Mn4CP (space group #97) by r2SCAN -> magnetic moment 1.9 μB per atom
Cu3Ni (space group #221), with the lattice vectors of PtCu3 by r2SCAN -> magnetic moment 0.0 μB per atom